GGA-PBEsol gives monoclinic SiSe$_{2}$O$_{6}$ (No. 14) an atomic volume of 13 Å³/atom.

optB88-vdW gives trigonal ordered Cd$_{0.5}$Zn$_{0.5}$S$_{0.875}$Se$_{0.125}$ (No. 156) an atomic volume of 24 Å³/atom.

PET-OMAD-S (machine-learned potential) gives orthorhombic AgInGa (No. 46) an atomic volume of 20 Å³/atom.

r²SCAN predicts that trigonal SrCa$_{2}$S$_{3}$ (No. 164) has an atomic volume of 25 Å³/atom.